Computed values

formula	space group	system	theory	remark	result
cobalt interstitial in amorphous La2O3	-	Fermi level at mid-gap	HSE06 on r2SCAN geometries	not checked against measurements; a learned potential made the glass	most stable charge state 2 e
one-third dissociated H2S monolayer on zinc-blende ZnS(110) (one molecule per surface Zn, fragments SH and H)	-	band of the bend of SH bonded to Zn (one mode per cell) at the reacting site before the step S-H* + HfCl4 → S-HfCl3* + HCl, 1.2 nm² cell	GGA-PBEsol	not checked against measurements; rough, from few k-points	infrared intensity (per cell, summed over both in-plane directions) 17 km/mol
the aqueous conversion of [Hf(H2P2O7)(OH)2(H2O)4] (capped trigonal prismatic, singlet, ligand bound by 1 phosphoryl O, protonated at phosphoryl O ×2) to [Hf(H2P2O7)(OH)2(H2O)3] (pentagonal bipyramidal, singlet, ligand bound by 2 phosphoryl O, protonated at phosphoryl O ×2)	-	balanced by liquid water; ligand, in any protonation state: pyrophosphate	PBE0-D3(BJ)/SMD//B3LYP-D4 with no outer waters	not checked against measurements	standard Gibbs energy change at 25 °C -5.7 kJ/mol
TiO2 anatase	-	(112) film at 0% biaxial strain, space group I41/amd, the ideal anatase cell's axes a ≤ b	LDA	the same calculation in r2SCAN+rVV10 missed its lab check; r2SCAN+rVV10 missed a lab check of how strain shifts anatase's soft mode	soft-mode share of the ionic permittivity along a 0.76; soft-mode share of the ionic permittivity along b 0.76
Zr(cyclo[C(CH2)CHCHCHCH])(MeCp) adsorbed on Al-terminated D023-ZrAl3(110)	-	-	r2SCAN+rVV10//rev-vdW-DF2	the same calculation in rev-vdW-DF2 missed its lab check	formation energy (against Zr(s), CH4(g) and H2(g)) 11.76 eV
O at a subsurface interstitial site of Si-terminated PtSi(011)	-	axes b < a < c, 1.3 O atoms/nm², most stable site up to 2.37 Å deep	r2SCAN+rVV10 on rescaled rev-vdW-DF2 geometries	the same calculation in rev-vdW-DF2 missed its lab check on pure metals; metastable, as a structure with a displaced host atom lies lower; reference state: metastable, as a structure with a displaced host atom lies lower	energy relative to O on the surface 1.55 eV
gaseous K4(OSiMe3)4 in the saturated vapor over solid K4(OSiMe3)4	-	molecular crystal, space group F-43c, 2 formula units per primitive cell	PBE0-D4//rev-vdW-DF2	the same calculation in rev-vdW-DF2 missed its lab check on differences between like compounds; melting and decomposition are ignored; this method overstates metal-organics' vapor pressures, on average over tenfold	mole fraction (at the temperature where the vapor pressure is 1 Torr) 1
wurtzite ZnO	P63mc	S on O's site next to a vacancy of O, net spin 0 μB at charge +2 and 1 μB at charge +1, in a metastable form at charge +1	HSE	one charge is never the lowest (negative U); from an extrapolated curve; such values missed their lab check	relaxation energy (charge +1, from the geometry of charge +2) 1.12 eV; Huang Rhys factor (charge +1, from the geometry of charge +2) 63
TiSi	Pnma	Br trapped at a vacancy of Si, Br next to 5 Ti and 2 Si	r²SCAN	-	shortest Br-Ti distance 2.32 Å; shortest Br-Si distance 2.88 Å; distance of Br from the nearest ideal Si site (a vacated one) 0.59 Å
Os	P63/mmc	dissolved Ta	r²SCAN	this method missed its lab check on differences between solutes	equilibrium activation energy of diffusion by vacancies, from its most stable site 6.32 eV
Ir(CH2CHCH2)2(CH2CCH2) adsorbed on the Ir(111) surface precovered with 5.0 × 10^14 CH3C/cm²	-	1.61 nm² cell	r2SCAN+rVV10//rev-vdW-DF2	the same calculation in rev-vdW-DF2 missed its lab check on clean surfaces	formation energy (against Ir(s), CH4(g) and H2(g)) 9.06 eV; change in adsorption energy from the clean surface (positive if weaker) 1.58 eV
clean Ti(0001)	-	ordered monolayer of the amine C18H39N (R-NH2 → RNH2*, R = octadecyl), 3.85 molecules per nm², 2 per cell	r2SCAN+rVV10 on rev-vdW-DF2 geometries	this kind of calculation missed its lab check; r2SCAN+rVV10's magnetism here may be an artefact; such changes were mostly too negative; without spin, though the layer may be magnetic	change in work function on coating -2.61 eV
gas-phase protolysis Al(CH3CH(CH3)O)(CH3)2 + CH3C(O)OH → Al(CH3C(O)O)(CH3)2 + CH3CH(CH3)OH	-	-	r2SCAN-D4//ωB97X-D3(BJ)	-	reaction enthalpy at 298 K -76.8 kJ/mol
Ta3N5	Cmcm	Cd on Ta's site, on the 8f site with 6 N neighbours at a mean 2.09 Å	HSE	-	zero phonon line (hole capture at charge 0) 1.16 eV; relaxation energy (hole capture at charge 0) 0.87 eV; mean phonon energy (hole capture at charge 0) 96 meV; classical barrier to nonradiative capture (hole capture at charge 0) 0.02 eV
ferroelectric orthorhombic ZrO2 (space group Pca21) with 6.25% of the anion sites occupied by Se	-	stress-free, Zr32O60Se4 cell, uniform polarization reversal with oxygen crossing the cation planes, through Pbcm	LDA	the same calculation in r2SCAN+rVV10 missed its lab check; real films switch at far lower fields	intrinsic coercive field from the path's steepest slope (forward) 11.2 MV/cm; intrinsic coercive field from the path's steepest slope (backward) 11.3 MV/cm
Ta2C	P-3m1	Be on Ta's site	optB86b-vdW on r2SCAN geometries	not checked against measurements	solution energy (against bulk Be and bulk Ta) 3.29 eV